Simulation summary

baddeleyite-type HfO2, pair made of Al incorporated on the Hf sublattice and F incorporated on the O sublattice
functional: PBE0
remark: the host may rearrange around Al_Hf–F_O(+2); the host may rearrange around Al_Hf(+1)
E_bind (isolated defects minus complex) for Al(Hf)^{1+} + F(O)^{1+} -> (Al(Hf)–F(O))^{2+}: -0.03 eV

β-Ga2O3, pair made of S incorporated on the O sublattice and a native O interstitial
functional: r²SCAN
remark: S_O–O_i(+2) has rearranged away from the named sites
E_bind (isolated defects minus complex) for S(O)^{2+} + O(i)^{0} -> (S(O)–O(i))^{2+}: 2.82 eV

theta-Al2O3, pair made of F incorporated on the O sublattice and Ga incorporated on the Al sublattice
functional: HSE06
E_bind (isolated defects minus complex) for F(O)^{1+} + Ga(Al)^{0} -> (F(O)–Ga(Al))^{1+}: -0.03 eV
E_bind (isolated defects minus complex) for F(O)^{1-} + Ga(Al)^{0} -> (F(O)–Ga(Al))^{1-}: 1.75 eV

alpha-quartz SiO2 (P3221), Zr on Si's site next to interstitial Cu
functional: PBE0
E_bind (isolated defects minus complex) for Zr(Si)^{0} + Cu(i)^{2+} -> (Zr(Si)–Cu(i))^{2+}: 0.47 eV
E_bind (isolated defects minus complex) for Zr(Si)^{0} + Cu(i)^{1+} -> (Zr(Si)–Cu(i))^{1+}: 0.37 eV

sinoite (Si2N2O), pair made of a N vacancy defect and a H interstitial
functional: HSE06
remark: v_N–H_i can rearrange into a lower defect; v_N can rearrange into a lower defect
E_bind (isolated defects minus complex) for Fermi energy at the conduction band edge: -0.05 eV

monoclinic ZrO2, pair made of Ge incorporated on the Zr sublattice and Y incorporated on the Zr sublattice
functional: r²SCAN
E_bind (isolated defects minus complex) for Ge(Zr)^{1+} + Y(Zr)^{1-} -> (Ge(Zr)–Y(Zr))^{0}: 0.59 eV
E_bind (isolated defects minus complex) for Ge(Zr)^{0} + Y(Zr)^{1-} -> (Ge(Zr)–Y(Zr))^{1-}: 0.30 eV
E_bind (isolated defects minus complex) for Ge(Zr)^{2-} + Y(Zr)^{1-} -> (Ge(Zr)–Y(Zr))^{3-}: -0.21 eV

4H-SiC, pair made of N incorporated on the C sublattice and N incorporated on the C sublattice
functional: r²SCAN
E_bind (isolated defects minus complex) for N(C)^{1+} + N(C)^{1+} -> (N(C)–N(C))^{2+}: -0.48 eV

ordered Hf0.5Zr0.5O2 (Pc), pair made of Mg incorporated on the Hf sublattice and W incorporated on the Hf sublattice, chemically ordered alloy
functional: PBE0
remark: some electrons of Mg_Hf–W_Hf(-6) may be the host's own; Mg_Hf–W_Hf(-6) may not be converged; some electrons of W_Hf(-4) may be the host's own
E_bind (isolated defects minus complex) for Mg(Hf)^{2-} + W(Hf)^{4-} -> (Mg(Hf)–W(Hf))^{6-}: -0.89 eV

Si, pair made of a Pt substitutional and a Li interstitial
functional: HSE06
E_bind (isolated defects minus complex) for Pt(Si)^{0} + Li(i)^{1+} -> (Pt(Si)–Li(i))^{1+}: 0.35 eV
E_bind (isolated defects minus complex) for Pt(Si)^{1-} + Li(i)^{1+} -> (Pt(Si)–Li(i))^{0}: 0.72 eV
E_bind (isolated defects minus complex) for Pt(Si)^{1-} + Li(i)^{1+} + e⁻ -> (Pt(Si)–Li(i))^{1-}: 0.99 eV

wurtzite AlN (P63mc), C on N's site next to Zr on Al's site
functional: HSE06
E_bind (isolated defects minus complex) for Fermi energy at mid-gap: 0.96 eV
E_bind (isolated defects minus complex) for Fermi energy at the conduction band edge: -0.30 eV
E_bind (isolated defects minus complex) for neutral pair from neutral constituents: 3.86 eV

fluorite CaF2, pair made of O incorporated on the F sublattice and a Ca vacancy defect
functional: PBE0
remark: O_F–v_Ca(+1) can rearrange into a lower defect; the host may rearrange around O_F–v_Ca(+1); O_F–v_Ca can rearrange into a lower defect; the host may rearrange around O_F(+1); the host may rearrange around v_Ca(0)
E_bind (isolated defects minus complex) for O(F)^{1+} + Vac(Ca)^{0} -> (O(F)–Vac(Ca))^{1+}: 3.02 eV

wurtzite GaN (P63mc), B on Ga's site next to Li on Ga's site
functional: r²SCAN
remark: the host may rearrange around B_Ga–Li_Ga(+2)
E_bind (isolated defects minus complex) for B(Ga)^{1+} + Li(Ga)^{1+} -> (B(Ga)–Li(Ga))^{2+}: 0.15 eV

diamond-cubic Ge (Fd-3m), Si on Ge's site next to a vacancy of Ge
functional: r²SCAN
E_bind (isolated defects minus complex) for Si(Ge)^{0} + Vac(Ge)^{1-} -> (Si(Ge)–Vac(Ge))^{1-}: -0.24 eV
E_bind (isolated defects minus complex) for Si(Ge)^{0} + Vac(Ge)^{2-} -> (Si(Ge)–Vac(Ge))^{2-}: -0.26 eV
E_bind (isolated defects minus complex) for Si(Ge)^{0} + Vac(Ge)^{3-} -> (Si(Ge)–Vac(Ge))^{3-}: -0.23 eV

anatase (TiO2), pair made of N incorporated on the O sublattice and N incorporated on the O sublattice
functional: r²SCAN
remark: N_O–N_O(+6) may not be converged; a level of N_O–N_O may be missing
E_bind (isolated defects minus complex) for N(O)^{2+} + N(O)^{4+} -> (N(O)–N(O))^{6+}: 2.71 eV